Simulation summary

According to r2SCAN + SOC, Rb3La2YS6 (space group C2/m) has a spin-orbit-induced spin splitting in the valence band of 0.00 meV, a VB spin-splitting coefficient α of 0.00 eV Å, a SOC-induced conduction-band spin splitting of 0.00 meV and a conduction-band spin-splitting constant α of 0.00 eV Å. At the r²SCAN level, LaAgAsF (space group P4/nmm) shows an electron effective mass in the ab plane of 0.11 m₀ and a c-axis electron effective mass of 1.2 m₀. Experiment gives Cu5Sn2S7 (C2) an optical gap of 1.45 eV (film, direct, p-type, 5.3e20 cm-3 holes, Tauc plot). At the HSE level, Cu5Sn2S7 (space group Cc) shows a calculated band gap in the presence of spin-orbit coupling of 0.00 eV. At the r2SCAN+rVV10 level, La4GeAs2Te (space group P2/m) (remark: metallic, and in good metals electrons carry most of the heat) shows a ratio of bulk to shear moduli (K/G) of 1.73, a longitudinal sound velocity vL of 4.35 km/s, a sound velocity vT (shear mode) of 2.49 km/s, an average speed of sound of 2.76 km/s, a Debye temperature of 263 K and a minimum lattice thermal conductivity κ_min of 0.53 W/(m·K). At the r2SCAN+U level, Li3Mg2PuO6 (space group C2/m) shows a ⟨V_Bader⟩(Li) of 3.2 Å^3, a ⟨V_Bader⟩(Mg) of 4.6 Å^3, a ⟨V_Bader⟩(Pu) of 14.2 Å^3 and a ⟨V_Bader⟩(O) of 14.9 Å^3. At the r²SCAN level, Ni5Cu2Al (space group Pbam) shows a μ_0M_s of 0.15 T and a DOS spin polarization at EF of -25 %. At the r²SCAN level, WRh2Pd (space group Pmmn) shows a W 5d electron count per atom (filled states) of 4.7, a DOS-weighted average of E − EF over occupied W 5d states of -3.33 eV, a Rh 4d electron count per atom (filled states) of 8.2, a DOS-weighted average of E − EF over occupied Rh 4d states of -3.14 eV, a Pd 4d electron count per atom (filled states) of 9.1 and a DOS-weighted average of E − EF over occupied Pd 4d states of -3.91 eV. According to r²SCAN, Ti2AuO (space group Cmcm) has a V/N of 13.3 Å^3/atom. At the r2SCAN+rVV10 level, Ag3NpBr6Cl2 (space group C2/m) shows a magnetic moment at the Np site of 2.96 Bohr magnetons and a magnetic moment at the Cl site of -0.04 Bohr magnetons. At the r²SCAN level, RbHg2ScF8 (space group P-1) shows an energy above the convex hull of 77 meV atom⁻¹, a cohesive energy per atom of 3.74 eV atom⁻¹, a ρ_calc of 5.62 g cm⁻³ and a ΔHf (incl. SOC) of -2.672 eV atom⁻¹. At the r²SCAN level, TiFePd6 (space group P4/mmm) shows a μ_0M_s of 0.46 T and a DOS spin polarization at EF of -20 %. At the r²SCAN level, BaPdO2 (space group Cmcm) shows a zz component of the Ba electric-field-gradient tensor in its principal axis system of -20.5 ×10²¹ V/m², a Ba quadrupolar asymmetry parameter ηQ of 0.74, a modulus of the barium nuclear quadrupole coupling e²Qq/h of 117 MHz, a highest zero-field quadrupole resonance frequency of the Ba nuclei of 63.8 MHz, a zz component of the O electric-field-gradient tensor in its principal axis system of -11.4 ×10²¹ V/m² and an O quadrupolar asymmetry parameter ηQ of 0.01. At the r2SCAN+rVV10 level, EuAu2Cl8 (space group I422) shows a DOS-weighted average of E − EF over occupied Cl 3p states of -3.31 eV. At the r²SCAN level, Cu5Ge2S7 (space group C2) shows a formation enthalpy of -0.43 eV atom⁻¹. At the r2SCAN+rVV10 shifted to the HSE06 gap level, LaSe2Br2 (space group P-1) shows a refractive index at 589 nm in a direction 39° from the b axis of 2.32, a real part of the refractive index at 589 nm with the electric field 26° off the a axis of 2.66 and a refractive index at 589 nm in a direction 66° from the b axis of 3.42. According to r²SCAN, Ag5Zn2Al2 (space group P-1) (remark: metallic, and in good metals electrons carry most of the heat) has a ratio of bulk to shear moduli (K/G) of 3.12, a longitudinal sound velocity vL of 3.94 km/s, a sound velocity vT (shear mode) of 1.87 km/s, an average speed of sound of 2.10 km/s, a Debye temperature of 246 K and a minimum lattice thermal conductivity κ_min of 0.66 W/(m·K).